DFT results

kyanite-type Al2GeO5, 300 K by r²SCAN => third-order force as a percentage of the second-order force for classical thermal displacements 12, Γ_4ph as a percentage of Γ_total for heat-carrying phonons 2, percent of lattice heat conduction due to interband phonon tunneling 3
CaZnNiF6 (space group P42nm), at 300 K by r2SCAN+U => third-order force as a percentage of the second-order force for classical thermal displacements 22, Γ_4ph as a percentage of Γ_total for heat-carrying phonons 15, percent of lattice heat conduction due to interband phonon tunneling 18
Cs2AgVS4 (space group Fddd), 300 K by r2SCAN+rVV10 => third-order force as a percentage of the second-order force for classical thermal displacements 21, Γ_4ph as a percentage of Γ_total for heat-carrying phonons 29, percent of lattice heat conduction due to interband phonon tunneling 26
La4N2Te3 (space group Pnma), at 600 K by r2SCAN+rVV10 => third-order force as a percentage of the second-order force for classical thermal displacements 21, Γ_4ph as a percentage of Γ_total for heat-carrying phonons 8, percent of lattice heat conduction due to interband phonon tunneling 30
n = 2 Ruddlesden–Popper Sr3Ti2O7, 300 K by r²SCAN => third-order force as a percentage of the second-order force for classical thermal displacements 13, Γ_4ph as a percentage of Γ_total for heat-carrying phonons 14, percent of lattice heat conduction due to interband phonon tunneling 17
SrMnPtO6 (space group P312), at 600 K by r²SCAN => third-order force as a percentage of the second-order force for classical thermal displacements 21, Γ_4ph as a percentage of Γ_total for heat-carrying phonons 12, percent of lattice heat conduction due to interband phonon tunneling 9
RbBiTe2 (space group R-3m), 300 K by r2SCAN+rVV10 => third-order force as a percentage of the second-order force for classical thermal displacements 25, Γ_4ph as a percentage of Γ_total for heat-carrying phonons 12, percent of lattice heat conduction due to interband phonon tunneling 8
SrRhRuO6 (space group P312), 600 K by r²SCAN => third-order force as a percentage of the second-order force for classical thermal displacements 24, Γ_4ph as a percentage of Γ_total for heat-carrying phonons 12, percent of lattice heat conduction due to interband phonon tunneling 15
RhAsS (space group P213), 600 K by r²SCAN => third-order force as a percentage of the second-order force for classical thermal displacements 16, Γ_4ph as a percentage of Γ_total for heat-carrying phonons 4, percent of lattice heat conduction due to interband phonon tunneling 1
C15 Laves phase TaV2, 300 K by r²SCAN => third-order force as a percentage of the second-order force for classical thermal displacements 9, Γ_4ph as a percentage of Γ_total for heat-carrying phonons 3, percent of lattice heat conduction due to interband phonon tunneling 0.00
KPrO2 (space group R-3m), 600 K by r²SCAN => third-order force as a percentage of the second-order force for classical thermal displacements 28, Γ_4ph as a percentage of Γ_total for heat-carrying phonons 18, percent of lattice heat conduction due to interband phonon tunneling 10
post-perovskite calcium ruthenium trioxide, 300 K by r²SCAN => third-order force as a percentage of the second-order force for classical thermal displacements 15, Γ_4ph as a percentage of Γ_total for heat-carrying phonons 5, percent of lattice heat conduction due to interband phonon tunneling 2
PdSnS (space group Pca21), 300 K by r²SCAN => third-order force as a percentage of the second-order force for classical thermal displacements 17, Γ_4ph as a percentage of Γ_total for heat-carrying phonons 4, percent of lattice heat conduction due to interband phonon tunneling 1
Li16Nb2ON8 (space group R-3), 300 K by r²SCAN => third-order force as a percentage of the second-order force for classical thermal displacements 15, Γ_4ph as a percentage of Γ_total for heat-carrying phonons 5, percent of lattice heat conduction due to interband phonon tunneling 19
Bi3InTe6 (space group R3m), 300 K by r2SCAN+rVV10 => third-order force as a percentage of the second-order force for classical thermal displacements 22, Γ_4ph as a percentage of Γ_total for heat-carrying phonons 13, percent of lattice heat conduction due to interband phonon tunneling 18
NiInTeO6 (space group P42nm), at 600 K by r2SCAN+U => third-order force as a percentage of the second-order force for classical thermal displacements 21, Γ_4ph as a percentage of Γ_total for heat-carrying phonons 8, percent of lattice heat conduction due to interband phonon tunneling 13